crystal & case & method & remark & result \\
\hline
conversion of the ring species cyclo[C(CH2O)CHCHCHCH]* to cyclo[C(CHO)CHCHCHCH]* with release of H* onto Ir(100) & - & RPBE//rev-vdW-DF2 & not checked against measurements & Δ_rE for separately adsorbed species -0.07 eV \\
cyclo[CH(CH2CH3)CH2CH2CH2CH2]* ⟶ cyclo[C(CH2CH3)CH2CH2CH2CH2]* + H* on NiAl(100) with Al termination & - & RPBE//rev-vdW-DF2 & not checked against measurements & Δ_rE for separately adsorbed species -0.01 eV \\
InN(000-1) surface with hydrogen adatoms & reaction H* + H* → H2(g) (recombinative desorption) at two neighbouring top atoms (N-H and N-H), H on three top atoms in four, 1.30 nm² cell & rev-vdW-DF2//r2SCAN+rVV10 & not checked against measurements; its electronic state is in doubt & reaction energy with products still adsorbed 4.65 eV; ΔE_des of the gaseous product 0.06 eV \\
hydroxylated bixbyite Y2O3(111), with 3.1 bridging OH per nm² & etch step HF(g) → F (on 1 Y) + H (on 1 O) (HF splitting its H-F bond, starting over Y and O), 1.94 nm² cell & HSE06-D3(BJ)//r2SCAN+rVV10 & not checked against measurements & reaction energy from the separated reactants to the product -1.92 eV \\
CH3C(CH3)NCCH3* → CH3C(CH3)N* + CH3C* on Al-terminated Ni2Al3(10-11) & - & rev-vdW-DF2 & not checked against measurements & Δ_rE for separately adsorbed species -1.46 eV \\
amorphous SiOCN (hydrogen content 11 at.%, cell composition Si40O40N18C10H14) & reaction Si-C + HBr → Si-Br + H-C of one molecule with one Si-C bond, at one 2.03 Å bond picked for a low transition state, with the attacked Si bonded to 1 O, 1 N and 2 C, and the leaving C to 4 Si at angles of 99°, 115° and 116° to the bond & r2SCAN on r2SCAN+rVV10 geometries & the same calculation in r2SCAN+rVV10 missed its lab check on reaction energies; the glass is a bond-switching model & overall reaction energy from the free gas molecule and guest-free glass to the product (negative if downhill) 0.30 eV \\
a-La2Hf2O7 & reaction Hf-O + HF → Hf-F + H-O of one molecule with one Hf-O bond, lowest found in a search over such bonds & rev-vdW-DF2 on r2SCAN+rVV10 geometries & the same calculation in r2SCAN+rVV10 missed its lab check on reaction energies; a learned potential made the glass; the search is unsure in glasses with a metal; may be too high, as the bonds picked for it gave no value; the attacked bond doesn't fully break & overall reaction energy from the free gas molecule and guest-free glass to the product (negative if downhill) -1.29 eV \\
SiH3CH3* → CH3* + SiH3* on the Co/Si-terminated CoSi(100) surface with 20.5 preadsorbed Co atoms/nm² & 1.17 nm² cell & r2SCAN+rVV10//rev-vdW-DF2 & not checked against measurements; the energy of spin polarization is rev-vdW-DF2's; a pose with a barely broken bond is lower; an adsorbed state may be short-lived; it may split as it lands; the slab's lower magnetic state isn't used & Δ_rE for separately adsorbed species -0.69 eV \\
reaction Al(CH3)3Cl* + RuCl3* → Al(CH3)2Cl* + Ru(CH3)Cl3* on the Al/Ru-terminated RuAl(110) surface & - & RPBE//rev-vdW-DF2 & this method puts whole depositions too far uphill & Δ_rE for separately adsorbed species -1.61 eV \\
low-cristobalite SiO2(101) with 4.9 single silanol groups per square nanometre & reaction O-SiH2(NEt2)* + OH → O-SiH2(OH)* + NEt2 (ligand's substitution by a radical; following O-H* + SiH2(NEt2)2 → O-SiH2(NEt2)* + HNEt2; the grafted Si is bonded to one O of the surface), 1.63 nm² cell & HSE06-D3(BJ)//r2SCAN+rVV10 & not checked against measurements & reaction energy ΔE, separated reactants → separated products -1.22 eV; reaction energy from separated reactants to separated products, best site found -1.51 eV; E_rxn with the gaseous product still adsorbed, relative to the separated reactants -2.01 eV; ΔE_des of the gaseous product 0.79 eV \\
reaction HfHCp(NH)* → HfH(NH)* + (Cp)* on Hf/N-terminated HfN(100) & - & RPBE//rev-vdW-DF2 & this method puts whole depositions too far uphill & Δ_rE for separately adsorbed species 1.26 eV \\
surface step SiH3CH3* → CH3* + SiH3* on Si-terminated tetragonal MoSi2(112) with a preadsorbed Br coverage of 6.5 nm⁻² & 1.24 nm² cell & optB88-vdW//rev-vdW-DF2 & not checked against measurements; the surface itself rearranges; the layer rearranges into a higher form than its reference, and a lower one may exist; the layer has a lower arrangement that the search missed & Δ_rE for separately adsorbed species -0.17 eV \\
hydroxylated β-Ga2O3(010) with 5.8 terminal and 5.8 bridging OH/nm² & reaction O-Sn(iPr)(NMe2)2* + H2O → O-Sn(iPr)(NMe2)(OH)* + HNMe2 (co-reactant's ligand exchange; following O-H* + Sn(iPr)(NMe2)3 → O-Sn(iPr)(NMe2)2* + HNMe2; the grafted Sn is bonded to one O and two OH of the surface), 1.37 nm² cell & HSE06-D3(BJ)//r2SCAN+rVV10 & not checked against measurements; other bonds change too; the reference surface relaxed to a lower form & reaction energy ΔE, separated reactants → separated products 0.23 eV; ΔE_des of the gaseous product 0.65 eV \\
dissociation of adsorbed CH3CH2I into CH3CHI* and H* on Rh(111) bearing 1.3 hexafluoroacetylacetonate per nm² & 1.57 nm² cell, hfac: hexafluoroacetylacetonate & rev-vdW-DF2 & not checked against measurements & Δ_rE for separately adsorbed species -0.06 eV \\
clean GaAs(110) surface & etch step (*AsCl)(*Cl)GaCl2 → the surface without it + GaCl3(g) (GaCl3 leaving; once the site has reacted with 3 Cl2), 1.35 nm² cell & RPBE//r2SCAN+rVV10 & not checked against measurements & reaction energy (products separated) -0.15 eV \\
amorphous Si3N4 with 4.3 NH2 and 4.3 NH per nm² & etch step (*N)3Si(NH2) + HF(g) + H2O(g) → (*N)2SiF(NH2) + *NH + H2O(g) (HF breaking the Si-N back bond, with H2O as the proton's relay), at the Si that starts bonded to N at 1.73, N at 1.73, N at 1.79 and N at 1.79 Å, whose 1.79 Å bond breaks, 1.16 nm² cell & r2SCAN+rVV10 & not checked against measurements; one patch of a glass that a learned potential made; one site of one small amorphous model; the product has a lower form; the surface is metastable, as it has a lower form & ΔE_rxn (separated reactants → separated products, best site found) -2.14 eV \\
Ru(10-10) with 1.1 O per nm² on its terrace & etch step *Ru + *O → RuO(g) (the Ru is an adatom, and takes O from the terrace), 0.92 nm² cell & rev-vdW-DF2//r2SCAN+rVV10 & not checked against measurements; a structure isn't fully relaxed; its electronic state is in doubt; r2SCAN+rVV10's magnetism here may be an artefact & ΔE_rxn (to adsorbed products) -0.01 eV \\
GaN(0001), with three F for every four top Ga atoms & ligand transfer F* + Si(CH3)4 → CH3* + SiF(CH3)3, which hands CH3 to a top Ga atom (originally bonded to 3 N and 3 F), 1.40 nm² cell & HSE06-D3(BJ)//r2SCAN+rVV10 & not checked against measurements; other bonds change too; the polar slab has an unscreened field & reaction energy from the most strongly bound state found to the separated products 1.57 eV \\
Si(100)-(2×1), with one Cl on each dimer atom & etch step (*O)2(*SiCl)SiCl + Cl(g) → (*O)(*SiCl)SiCl2 + *O• (Cl• breaking the Si-O back bond, from the Si side; O inserted in two of its back bonds), 1.18 nm² cell & rev-vdW-DF2//r2SCAN+rVV10 & not checked against measurements; other bonds change too; without the halogen atom's spin-orbit coupling & reaction energy from the separated reactants to the product -2.02 eV \\
bare GaSb(110) & etch step (*Sb)2(*SbH)GaBr → the surface without it + GaBr(g) (GaBr leaving; once the site has reacted with 1 HBr), 1.58 nm² cell & rev-vdW-DF2//r2SCAN+rVV10 & not checked against measurements; it's only for a move to another site & ΔE_rxn (to adsorbed products) 0.70 eV \\
the reaction H2O* → OH* + H* on Mo(321) precovered with 1.2 C6H6 per nm² & 1.67 nm² cell & optB88-vdW//rev-vdW-DF2 & not checked against measurements & Δ_rE for separately adsorbed species -1.66 eV \\
a-La2Si2O7 & reaction La-O + HBr → La-Br + H-O of one molecule with one La-O bond, at one 2.46 Å bond picked as typical, with the attacked La bonded to 6 O, and the leaving O to 1 Si and 2 La at angles of 120° and 132° to the bond & PBE0-D3(BJ) on r2SCAN+rVV10 geometries & the same calculation in r2SCAN+rVV10 missed its lab check on reaction energies; a learned potential made the glass; other bonds change too; the search is unsure in glasses with a metal; the molecule falls apart with no barrier; includes a lasting rearrangement of the glass & overall reaction energy from the free gas molecule and guest-free glass to the product (negative if downhill) 0.09 eV \\
hydrogenated amorphous carbon (a-C:H) with 36% H (modelled as C96H54) & reaction C=C + NH3 → C(NH2)-CH of one molecule with one C=C bond, lowest found in a search over such bonds & r2SCAN+rVV10 & this method missed its lab check on reaction energies; the glass is a bond-switching model & overall reaction energy from the free gas molecule and guest-free glass to the product (negative if downhill) -1.06 eV \\
Ta(110) bearing 0.8 terrace Br per nm² & etch step *TaBr4 + *Br → TaBr5(g) (the Ta is an adatom, and takes Br from the terrace), 1.23 nm² cell & rev-vdW-DF2//r2SCAN+rVV10 & not checked against measurements & energy of reaction with the products at infinite separation 6.40 eV \\
the reaction SiH2I2* → SiHI2* + H* on Si/Ti-terminated Ti5Si3(0001) & - & RPBE//rev-vdW-DF2 & not checked against measurements; the program warned about an electronic state; an adsorbate has partly split & Δ_rE for separately adsorbed species -1.22 eV \\
porous organosilicate glass (SiCOH) with a CH3:Si ratio of 2:3 (Si27C18O45H54 model) & reaction Si-CH3 + H2S → Si-SH + CH4 of one molecule with one Si-CH3 bond, at one 1.84 Å bond picked as typical, with the attacked Si bonded to O at 1.62, O at 1.62, O at 1.64 and C at 1.84 Å, and the leaving C to H at 1.09, H at 1.09, H at 1.09 and Si at 1.84 Å at angles of 111°, 111° and 111° to the bond & r2SCAN on r2SCAN+rVV10 geometries & the same calculation in r2SCAN+rVV10 missed its lab check on reaction energies; the glass is a bond-switching model & reaction energy (relative to the gas-phase molecule and pristine glass, by-product in the gas phase, negative if exothermic) -0.60 eV \\
borophosphosilicate glass with three B and two P to 14 Si (modelled as Si28B6P4O75) & reaction P=O + HCl → P(Cl)-OH of one molecule with one P=O bond, mean over 3 typical bonds & rev-vdW-DF2 on r2SCAN+rVV10 geometries & the same calculation in r2SCAN+rVV10 missed its lab check on reaction energies; the glass is a bond-switching model; many such bonds gave no path; at some sites it includes a lasting rearrangement of the glass & overall reaction energy from the free gas molecule and guest-free glass to the product (negative if downhill) 0.77 eV \\
a-Si:H supercell of composition H12Si108 (hydrogen atomic fraction 10%) & reaction Si-Si + H2S → Si-SH + H-Si of one molecule with one Si-Si bond, at one 2.29 Å bond picked as typical, with the attacked Si bonded to 1 H and 3 Si, and the leaving Si to 4 Si at angles of 103°, 113° and 123° to the bond & PBE0-D3(BJ) on r2SCAN+rVV10 geometries & the same calculation in r2SCAN+rVV10 missed its lab check on reaction energies; a learned potential made the glass; other bonds change too; some cells of the glass have a lower form; the attacked bond doesn't fully break & overall reaction energy from the free gas molecule and guest-free glass to the product (negative if downhill) 1.08 eV \\
SiH2I2(ads) → SiH2I(ads) + I(ads) on Si-terminated PtSi(011), axes b < a < c, at an Pt precoverage of 17.7 nm⁻² & 1.58 nm² cell & optB88-vdW//rev-vdW-DF2 & not checked against measurements; an adsorbed state may be short-lived; it may split as it lands; the surface itself rearranges & Δ_rE for separately adsorbed species -1.37 eV \\
adsorbed CH3CH → adsorbed CH3C + adsorbed H on η2-CuAl(001) with Al/Cu termination, lattice axes labelled so that b < c < a & - & r2SCAN+rVV10//rev-vdW-DF2 & not checked against measurements & Δ_rE for separately adsorbed species 0.48 eV \\
the reaction Cu(CH3C(CH2)CH3)* → Cu* + CH3C(CH2)CH3* on Al/Cu-terminated θ-CuAl2(101) & - & r2SCAN+rVV10//rev-vdW-DF2 & this method puts whole depositions too far uphill & Δ_rE for separately adsorbed species 0.20 eV \\
reaction CpZrCl3* + AlI3* → CpZrCl2* + AlClI3* on the Al-terminated ZrAl3(110) surface (D0_23 structure) & - & r2SCAN+rVV10//rev-vdW-DF2 & this method puts whole depositions too far uphill & Δ_rE for separately adsorbed species 0.58 eV \\